Computed values

r2SCAN+rVV10 run on monoclinic La6Bi3Sb2Te [No. 12] finished: mean Bader charge (La) = 1.57 e, mean Bader charge (Bi) = -1.57 e, mean Bader charge (Sb) = -1.66 e, mean Bader charge (Te) = -1.36 e
r2SCAN+rVV10 shifted to the HSE06 gap run on monoclinic SbH4PO4F6 [No. 15] finished: refractive index at long wavelengths = 1.46, electronic permittivity = 2.13, refractive index at 589 nm = 1.47, birefringence at long wavelengths = 0.016, birefringence at 589 nm = 0.016, Abbe number = 90
r2SCAN+rVV10 run on trigonal Sr2YSe3 [No. 164] finished: states at the Fermi level = 0.25 per eV per atom
r2SCAN run on hexagonal Ti4GeC2S [No. 187] finished: volume = 13 Å³/atom
r2SCAN+U run on CaCrF4 [I4/mcm] finished: hole mass (in the ab plane) = 36 m_e, hole mass (along c) = 18 m_e
r2SCAN+rVV10 run on tetragonal Al2SbSe4 [No. 126] finished: shear modulus = 22.4 GPa, Young's modulus = 52.6 GPa, Poisson ratio = 0.17, density = 4.42 g/cm³, hydrostatic bulk modulus = 25.5 GPa, universal anisotropy index = 0.54
r2SCAN run on tetragonal Zr4CoAl [No. 97] finished: colour CIELAB (L*) = 80, colour CIELAB (a*) = 1, colour CIELAB (b*) = 2, colour CIELAB (C*) = 2
r2SCAN+rVV10 run on rhombohedral RbAc2US6 [No. 146] finished: energy above hull = 115 meV/atom, cohesive energy = 5.30 eV/atom, density = 5.15 g/cm³, formation energy with spin-orbit coupling = -2.014 eV/atom
r2SCAN+rVV10 run on rhombohedral Rb3Tl3ZnCl8 [No. 166] finished: band centre from the valence band top (filled shells, Zn 3d) = -5.13 eV, electrons per atom (filled shells, Cl 3p) = 5.6, band centre from the valence band top (filled shells, Cl 3p) = -1.56 eV
r2SCAN run on tetragonal Ca2NiCoN2 [No. 136] finished: log moment slope with log volume = 1.16, hydrostatic bulk modulus = 107 GPa
r2SCAN+rVV10 run on C22H36N4O12 [P-1] finished: mean electron effective mass = 7.90 m_e
r2SCAN+rVV10 run on tetragonal C16H6O10Ti2 [No. 98] finished: computed least direct gap = 2.65 eV